Q: What does rev-vdW-DF2//r2SCAN+rVV10 give for the reaction Ba(NH3)* + NH3(g) → Ba(NH3)2* at a top Ba atom (originally bonded to 7 F) on BaF2 surface with (111) orientation (1.48 nm² supercell) (remark: not checked against measurements)?
A: The reaction energy of the ligand's uptake is -0.32 eV.

Task: estimate the HSE06-D3(BJ)//r2SCAN+rVV10 result for the reaction Ni* + DME(g) → Ni(DME)* (DME = 1,2-dimethoxyethane) at the added Ni atom (originally bonded to 4 Cl) on NiCl2(10-14) with a single extra NiCl2 formula unit (1.44 nm² supercell) (remark: not checked against measurements).
Answer: reaction energy of the ligand's uptake -1.60 eV

Q: What does r2SCAN+rVV10 give for the reaction Al* + F* + HCOOH(g) → Al(HCOO)* + HF(g) at a top Al atom (originally bonded to 3 F and 3 O) on α-Al2O3(0001) slab with a fluorinated surface holding 10.2 F per nm² (restructured surface, 1.37 nm² supercell) (remark: not checked against measurements; the surface has many rebuilt forms, and lower ones may exist)?
A: The reaction energy of the ligand's uptake is -1.14 eV.

Task: estimate the r2SCAN+rVV10 result for the reaction HfI2* + F* + SiI4(g) → HfI3* + SiFI3(g) at the added Hf atom (originally bonded to 6 F) on HfF4(100) with a single extra HfF4 formula unit (1.52 nm² supercell) (remark: not checked against measurements).
Answer: reaction energy of the ligand's uptake -0.10 eV

Task: estimate the RPBE//r2SCAN+rVV10 result for the reaction CaH* + F* + H2(g) → CaH2* + HF(g) at a top Ca atom (originally bonded to 7 F) on CaF2(111) (1.52 nm² cell) (remark: not checked against measurements).
Answer: reaction energy of the ligand's uptake 2.31 eV

Task: estimate the RPBE//r2SCAN+rVV10 result for the reaction Fe* + NH3(g) → Fe(NH3)* at a top Fe atom (originally bonded to 5 Cl) on FeCl2 surface with (10-14) orientation (1.50 nm² supercell) (remark: not checked against measurements; its electronic state is in doubt).
Answer: reaction energy of the ligand's uptake -0.59 eV

Task: estimate the r2SCAN+rVV10 result for the reaction Mg(CH3)* + F* + Al(CH3)3(g) → Mg(CH3)2* + AlF(CH3)2(g) at a top Mg atom (originally bonded to 3 O and 3 F) on fluorinated MgO(111), with 13.1 F per nm² (1.22 nm² supercell) (remark: not checked against measurements).
Answer: reaction energy of the ligand's uptake 1.14 eV

Q: What does RPBE//r2SCAN+rVV10 give for the reaction Sn(SCH3)* + F* + CH3SH(g) → Sn(SCH3)2* + HF(g) at a top Sn atom (originally bonded to 5 O and 1 F) on fluorinated rutile SnO2 (110) facet with 9.3 × 10¹⁴ F atoms/cm² (1.29 nm² supercell) (remark: not checked against measurements; a state may be metastable; a structure isn't fully relaxed; its electronic state is in doubt; sensitive to the slab's thickness)?
A: The reaction energy of the ligand's uptake is 1.20 eV.